Formula; System; Theory; Remark; Result
hydroxylated (101) surface of α-cristobalite SiO2, 4.9 OH nm⁻², all single silanols; "reaction O-BMe2* + O3 → O-BMe(OOOMe)* (oxidant's insertion; following O-H* + BMe3 → O-BMe2* + CH4; the grafted B is bonded to one O of the surface), lateral cell area of 1.63 nm²"; transition-state theory on r2SCAN+rVV10; "not checked against measurements; a barrierless path may exist; a lower path may exist; one determinant describes ozone poorly; other bonds change too"; "log10 of the rate of crossing the barrier in s⁻¹ (from the gas at 1 Torr, per free site, 100 °C) 2.8; log10 of the rate of crossing the barrier in s⁻¹ (from the gas at 1 Torr, per free site, 200 °C) 2.6; log10 of the rate of crossing the barrier in s⁻¹ (from the gas at 1 Torr, per free site, 300 °C) 2.5; log10 of the rate of crossing the barrier in s⁻¹ (from the gas at 1 Torr, per free site, 400 °C) 2.4; log10 of the rate constant of crossing the barrier in s⁻¹ (from the adsorbed state, 100 °C) 8.6; log10 of the rate constant of crossing the barrier in s⁻¹ (from the adsorbed state, 200 °C) 9.1"
indium zinc oxide (amorphous, 1 In per 2 Zn); "Zn atom (bonded to 4 O; 3.92 Å from the defect) at interstitial H (charge +1; as a hydroxyl; nearest metals In at 2.5 Å, In at 2.5 Å, In at 2.6 Å, In at 2.7 Å and In at 3.5 Å)"; DFT-r2SCAN; "such values missed their lab check; a learned potential made the glass; includes a lasting rearrangement of the glass"; "quadrupole coupling C_Q of ⁶⁷Zn -24.6 MHz; field-gradient asymmetry η 0.29"
interstitial F in the subsurface of Si-terminated ZrSi2(021); c < a < b, 1.6 F nm⁻², lowest-energy position down to 2.58 Å below the surface; BEEF-vdW on rescaled rev-vdW-DF2 geometries; the same calculation in rev-vdW-DF2 missed its lab check on pure metals; "absorption energy (F taken from gaseous HF minus ½ H2, negative if exothermic) 1.22 eV; energy relative to F on the surface 2.61 eV"
CH3 on the Rh(111) surface at a hexafluoroacetylacetonate precoverage of 1.3 nm⁻²; 1.57 nm² cell, hfac: hexafluoroacetylacetonate; r2SCAN+rVV10//rev-vdW-DF2; "the same calculation in rev-vdW-DF2 missed its lab check on clean surfaces; the slab's lower magnetic state isn't used"; adsorption energy (negative if bound) -2.24 eV
W substituting for one Si atom in the top layer of Si/Ti-terminated TiSi(210); a > c > b; rev-vdW-DF2; -; "height of W above the clean surface's top atoms 0.26 Å; displacement of W from the lattice site 0.26 Å; distance from W to the nearest Ti 2.48 Å; distance from W to the nearest Si 2.52 Å; Bader charge of W -1.01 e; largest displacement of a host atom 0.19 Å"
Pt(PF3)/Pt(111); -; RPBE//rev-vdW-DF2; the same calculation in rev-vdW-DF2 missed its lab check; formation energy (against Pt(s), HF(g), PH3(g) and H2(g)) -1.58 eV
α-In2Se3-type In2Se2Te QL, atomic order Se-In-Te-In-Se (bottom first); uniform P reversal, clamped lattice; DFT-r2SCAN; not checked against measurements; switching barrier 21.99 meV per 5-atom cell
gas-phase reaction RuCp2 + Si(OH)(OSiH3)3 → RuCp(OH) + Si(OSiH3)3(cyclo[CHCHCHCHCH]); "second reactant: a molecular model of a lone silanol; surface modeled: silica"; ωB97X-D3(BJ); -; "Ru-C distance (reacting bond in the first reactant) 2.17 Å; Ru-C Mayer bond order (reacting bond in the first reactant) 2.44; Hirshfeld charge on the Ru in the first reactant 0.30 e; Si-O distance (reacting bond in the second reactant) 1.63 Å; Si-O Mayer bond order (reacting bond in the second reactant) 1.34; Hirshfeld charge on the Si at the reaction site in the second reactant 0.61 e"